[GGA-PBEsol] V2NiPt2Pd (Pmm2): average DOS within approximately ±0.4 eV of the Fermi level = 0.786 states/eV per atom, Voigt–Reuss–Hill shear modulus = 110.1 GPa, aggregate Young's modulus Y (VRH) = 288.6 GPa, highest Γ-point phonon frequency of the simulation cell = 269.4 cm-1, alloy formation enthalpy from the Pmm2 parent compounds V2Pt3Pd and V2Ni3Pd = -15.54 meV/atom, VRH Poisson's ratio = 0.310
[GGA-PBEsol] NiAuIn4 (P4/mmm) (remark: doubtful): average DOS within approximately ±0.4 eV of the Fermi level = 0.404 states/eV per atom
[r²SCAN] Mg6TiNb2Pb3 (C2/m): average DOS within approximately ±0.4 eV of the Fermi level = 0.574 states/eV per atom, highest Γ-point phonon frequency of the simulation cell = 294.7 cm-1, alloy formation enthalpy from the P4/mmm parent compounds Mg2TiPb and Mg2NbPb = -1.897 meV/atom
[HSE] Mn2PtNi9 (P-3m1): average DOS within approximately ±0.4 eV of the Fermi level = 0.319 states/eV per atom, degree of spin polarisation around EF = -42.61 %, maximum spin magnetic moment on a single atom = 4.092 μB, alloy formation enthalpy from the Pm-3m parent compounds MnNi3 and PtNi3 = 19.87 meV/atom
[r²SCAN] Nb2VMo (C2): average DOS within approximately ±0.4 eV of the Fermi level = 1.060 states/eV per atom, highest Γ-point phonon frequency of the simulation cell = 248.5 cm-1, alloy formation enthalpy from the Immm parent compounds V3Mo and Nb3Mo = 35.51 meV/atom
[GGA-PBEsol] La3Y3Zn3AlIn2 (Imm2): average DOS within approximately ±0.4 eV of the Fermi level = 0.804 states/eV per atom
[GGA-PBEsol] Ti6Nb2VZn3 (Cmmm): average DOS within approximately ±0.4 eV of the Fermi level = 1.258 states/eV per atom, highest Γ-point phonon frequency of the simulation cell = 257.6 cm-1, alloy formation enthalpy from the P4/mmm parent compounds Ti2VZn and Ti2NbZn = 8.590 meV/atom
[AM05] Mg4Hg3O7 (I4/mmm): average DOS within approximately ±0.4 eV of the Fermi level = 0.088 states/eV per atom
[GGA-PBEsol] TbY2AuZn2 (P-3m1): average DOS within approximately ±0.4 eV of the Fermi level = 1.680 states/eV per atom, degree of spin polarisation around EF = -51.11 %, maximum spin magnetic moment on a single atom = 5.728 μB
[GGA-PBEsol] TiNb5W2Al4 (I4mm): average DOS within approximately ±0.4 eV of the Fermi level = 0.753 states/eV per atom
[BEEF-vdW] FeRuCuAl3 (I4/mmm): average DOS within approximately ±0.4 eV of the Fermi level = 0.706 states/eV per atom, alloy formation enthalpy from the P4/mmm parent compounds Fe2CuAl3 and Ru2CuAl3 = 16.70 meV/atom
[GGA-PBEsol] Mg2AgPtSb2 (P-4m2): average DOS within approximately ±0.4 eV of the Fermi level = 0.246 states/eV per atom, Voigt–Reuss–Hill shear modulus = 36.28 GPa, aggregate Young's modulus Y (VRH) = 94.80 GPa, highest Γ-point phonon frequency of the simulation cell = 254.0 cm-1, alloy formation enthalpy from the F-43m parent compounds MgPtSb and MgAgSb = -11.06 meV/atom, VRH Poisson's ratio = 0.306
[OFR2] Sc2InS (C2/m): average DOS within approximately ±0.4 eV of the Fermi level = 0.485 states/eV per atom
[GGA-PBEsol] Zn3Pt6CoNi2 (C2/m): average DOS within approximately ±0.4 eV of the Fermi level = 0.834 states/eV per atom, degree of spin polarisation around EF = -33.26 %, Voigt–Reuss–Hill shear modulus = 85.77 GPa, aggregate Young's modulus Y (VRH) = 228.0 GPa, maximum spin magnetic moment on a single atom = 1.891 μB, VRH Poisson's ratio = 0.329
[r2SCAN+rVV10] CoAl2 (Fm-3m): average DOS within approximately ±0.4 eV of the Fermi level = 0.577 states/eV per atom
[r²SCAN] Li3InMn4Sn4 (I4mm): average DOS within approximately ±0.4 eV of the Fermi level = 0.444 states/eV per atom, degree of spin polarisation around EF = -5.74 %, highest Γ-point phonon frequency of the simulation cell = 305.1 cm-1, maximum spin magnetic moment on a single atom = 4.133 μB